PBEsol on rescaled r2SCAN geometries predicts that cleavage through a sheet of interstitial O in the (111) plane of Rh in Fm-3m (4.0 O per nm² or 1 per 4 primitive cells of the plane, neutral cell, cut between atomic planes 2.19 Å apart) (remark: not checked against measurements; may be of another magnetic state) has a change in rigid work of separation per O atom relative to the pure crystal of -2.53 eV, a maximum traction under rigid separation (estimated at the r2SCAN peak-traction opening) of 29.1 GPa and a relative change in maximum cleavage stress with respect to the pristine crystal, estimated at the separation where the r²SCAN traction peaks of -23.0 %.